Computed values

harmonic transition-state theory on r2SCAN+rVV10//rev-vdW-DF2 predicts that the fragmentation of adsorbed Mo(PF$_{3}$)$_{5}$ into Mo(PF$_{3}$)$_{4}$ and PF$_{3}$ adspecies on Si-terminated Mo$_{5}$Si$_{3}$(110) (remark: the same calculation in rev-vdW-DF2 missed its lab check on barriers) has a log10 of the forward rate constant in s⁻¹ (200 °C) of 6.6, a log10 of the forward rate constant in s⁻¹ (300 °C) of 7.8, a log10 of the forward rate constant in s⁻¹ (400 °C) of 8.6 and a log10 of the backward rate constant in s⁻¹ (300 °C, per site at unit coverages) of -3.8.

ωB97X-D3(BJ) predicts that an intermediate of the gas-phase ligand exchange Co(Me-amd)2 + AlH3 → CoH(Me-amd) + AlH2(Me-amd) (quartet, with both the old and the new bonds; Me-amd: N,N'-dimethylacetamidinate) has an entropy at 298 K and 1 bar relative to the separated reactants of -175.1 J/(mol K), a Co-Al distance (additional bond between the two reactants) of 2.45 Å, a Co-Al Mayer bond order (additional bond between the two reactants) of 0.41, a Co-H distance (additional bond between the two reactants) of 1.86 Å, a Co-H Mayer bond order (additional bond between the two reactants) of 0.29 and a total Hirshfeld charge on the first reactant's atoms of 0.07 e.

r2SCAN+rVV10 gives an adsorbed iron cluster of 4 atoms on clean GaAs(110) (most favorable lying-down configuration) (remark: an atom lies within the surface; its magnetic state differs between methods; the flat form isn't level) a shortest Fe-Fe distance within the cluster of 2.36 Å, a shortest distance to a surface As atom of 2.33 Å, a net Bader charge on the cluster of 1.39 e, a net Hirshfeld spin moment on the cluster of 10.7 μB and an adhesion energy against the free cluster frozen in this shape (positive if bound) of 8.36 eV.

binary-encounter-Bethe (BEB) theory on Hartree-Fock orbitals with an ωB97M-V threshold gives gaseous CrOCl3 (name: trichlorooxochromium) (remark: not checked against measurements; its ionization threshold is unsure) a total electron-impact ionization cross section at 12 eV of 0.0698 Å².

HISS gives Hf on In's site next to a vacancy of O in bixbyite In2O3 (space group Ia-3) (on the In site with 6 O neighbours at a mean 2.19 Å, net spin 0 μB at charge +3 and 1 μB at charge +2) (remark: the pair isn't bound at some charges; this method missed its lab check) a transition level above valence band (+3/+2) of 2.99 eV and a transition level below conduction band (+3/+2) of 0.55 eV.

ωB97M-V/SMD//B3LYP-D4 gives the aqueous cleavage of the Si-O bond of Si(OH)3-OGe(OH)3 (a cluster model of SiGe's oxide) by HF2⁻ with NH4⁺ (associative mechanism, 3 additional explicit waters, preformed etchant complex at 1 mol/L) (remark: this method missed its lab check) a Gibbs energy of the reactant complex relative to the separated reactants (25 °C) of -0.7 kJ/mol, a Gibbs energy of the first transition state relative to the separated reactants (Si-F forms, 25 °C) of 42.4 kJ/mol, a Gibbs energy of the first intermediate relative to the separated reactants (adduct, 25 °C) of 23.0 kJ/mol, a Gibbs energy of the second intermediate relative to the separated reactants (adduct, 25 °C) of 32.1 kJ/mol and a Gibbs energy of the product complex relative to the separated reactants (25 °C) of -0.2 kJ/mol.

DFT (PBEsol) predicts that monoclinic Hf$_{0.5}$Zr$_{0.5}$O$_{2}$ (P21/c) alloyed with Al and V at 9.38% and 9.38% of the metal sites, respectively (no applied stress, one SQS realization with cell contents Hf$_{13}$Zr$_{13}$Al$_{3}$V$_{3}$O$_{64}$) (remark: not checked against measurements) has a calculated band gap (counting any defect levels) of 2.0 eV.

hybrid DFT (HSE06) gives Ta$_\text{Al}$ in AlN (charge 0, spin 1, about C3v symmetry, nucleus: Ta with 5 N at 2.04 to 2.65 Å, part of the defect and with the most spin) (remark: transition-metal guests' couplings missed their lab check; much of the isotropic part may be the PAW potential's error; the PAW potential made test molecules' isotropic parts too large; the orbital term is left out, and may be large; the isotropic part lacks core polarization; in a test radical the isotropic part was over 25% off the all-electron value) an isotropic ¹⁸¹Ta hyperfine coupling a of -318 MHz.

PBEsol on HSE06 geometries gives the Y$_\text{Hf}$-Ti$_\text{Hf}$ associate in HfSiO$_{4}$ (space group I4$_{1}$/amd) (charge 0, spin 1/2, about C1 symmetry, nucleus: Ti with 8 O at 1.96 to 2.57 Å, part of the defect, 2.18 Å from the atom with the most spin) (remark: not checked against measurements) a quadrupole coupling eQVzz/h of ⁴⁷Ti of 29.6 MHz.

PBEsol ΔSCF on r2SCAN+rVV10 geometries predicts that an O atom (in CO; bonded to C, and to 3 Ti of the surface) of the adsorbed product of the step CoCp(CO)2 → Co(C5H5)(CO)* + CO* on pristine titanium (0001) substrate (surface concentration Γ = 0.84 nm⁻²) (remark: not checked against measurements; the product may have lower forms) has a core-level O 1s binding-energy shift (relative to O bonded to C in gaseous CoCp(CO)2, after adding the adsorbate-free surface's work function) of -2.02 eV.

r2SCAN-D4/SMD//B3LYP-D4 predicts that the conversion of HOCl and Si(OH)$_{3}$(GeH$_{3}$) to HCl and Si(OH)$_{3}$(OGeH$_{3}$) in an aqueous medium (in pure water, 1 M undissociated molecules, continuum solvation only) (remark: checked against only a few measurements) has a Gibbs energy of reaction at 25 °C of -378.7 kJ/mol.

HSE06 on r2SCAN geometries predicts that an In atom (neighbours O at 2.16, 2.20, 2.23, 2.27 and 2.29 Å; H at 1.84 Å; nearest metal Ga at 3.13 Å; 1.84 Å from the defect) at interstitial H (charge -1; as H on metal; nearest metals In at 1.8 Å, In at 1.9 Å, Ga at 2.9 Å, Ga at 3.0 Å and Ga at 3.1 Å) in amorphous In-Ga-Zn oxide (In:Ga:Zn = 3:2:1) (remark: such values missed their lab check, which had only other elements; a learned potential made the glass; usually not the lowest form at this charge; includes a lasting rearrangement of the glass) has a quadrupole coupling C_Q of ¹¹⁵In of -207 MHz and a field-gradient asymmetry η of 0.40.